Simulation summary

crystal; case; functional; remark; result
the reaction (EtCp)* → cyclo[C(CHCH3)CHCHCHCH]* + H* on Ir(111); -; r2SCAN+rVV10//rev-vdW-DF2; the same calculation in rev-vdW-DF2 missed its lab check; reaction barrier measured from the adsorbed reactant 0.35 eV
surface reaction Rh(CH2CHCH2)3(ads) → Rh(CH2CHCH2)2(ads) + CH2CHCH2(ads) on NH-covered Rh(111) (5.7 NH per nm²); 1.57 nm² surface supercell; r2SCAN+rVV10//rev-vdW-DF2; "the same calculation in rev-vdW-DF2 missed its lab check on clean surfaces' barriers; no saddle, and the path may rise further; the slab's lower magnetic state isn't used"; energy barrier of the proposed pathway from the adsorbed reactant 0.68 eV
CHNH2* -> CHNH* + H* on δ-Ni2Si(100) with Ni termination, in the b < a < c setting; -; rev-vdW-DF2; -; "N–H distance in the transition state, breaking bond 1.37 angstrom; transition-state imaginary-mode wavenumber with immobile slab atoms, sign dropped 1209 cm-1; net charge on the adsorbate at the saddle point (Bader partitioning) -0.18 e; zero-point energy contribution to the forward activation barrier -0.19 eV"
otherwise H-covered 4H-SiC(000-1); reaction Cl* + H* → HCl(g) (recombinative desorption) at two neighbouring top atoms (C-Cl and C-H), 0.98 nm² cell; transition-state theory on r2SCAN+rVV10; "this method missed its lab check on barriers; its electronic state is in doubt; the products lie above the transition state; the saddle may be that of another motion"; "base-10 logarithm of the barrier-crossing rate constant in s⁻¹ at 1100 °C 3.8; base-10 logarithm of the barrier-crossing rate constant in s⁻¹ at 1350 °C 5.7; base-10 logarithm of the barrier-crossing rate constant in s⁻¹ at 1600 °C 7.1"
gaseous pentakis(dimethylamido)niobium (Nb(NMe2)5); "C atom (bonded to 3 H and N; one of 10 alike), isolated molecule"; r2SCAN+rVV10; -; "smallest bond length d(C–H) 1.09 angstrom; d_max(C–H) 1.10 angstrom; C–N bond length 1.45 angstrom"
Ta(CH3O)3N* decomposition to Ta(CH3O)2N* and CH3O* over the N-terminated (10-11) facet of epsilon-TaN; -; harmonic transition-state theory on r2SCAN+rVV10//rev-vdW-DF2; the same calculation in rev-vdW-DF2 missed its lab check on barriers; "log10(k_f/s⁻¹) at 200 °C 7.1; log10(k_f/s⁻¹) at 300 °C 7.9; log10(k_f/s⁻¹) at 400 °C 8.5; log10 of the reverse rate coefficient in s⁻¹ per surface site at 300 °C, for unit coverages of the reacting species 1.7"
electron-impact dissociative attachment of CF3CHFCHF2 gas forming CHF2CHCF3 and F⁻; parent molecule: 1,1,1,2,3,3-hexafluoropropane; B2GP-PLYP-D3(BJ)//ωB97X-D3(BJ); not checked against measurements; thermodynamic energy threshold E_thr at 0 K 1.23 eV
a 4-layer stack of MoS2 in AbA CaC AcA CaC stacking; sites lettered from the bottom, anions in capitals; LDA; not checked against measurements; "interlayer gap d between layers 1 and 2 from the bottom, measured between facing atomic planes 2.895 angstrom; interlayer gap d between layers 2 and 3 from the bottom, measured between facing atomic planes 2.929 angstrom; interlayer gap d between layers 3 and 4 from the bottom, measured between facing atomic planes 2.925 angstrom"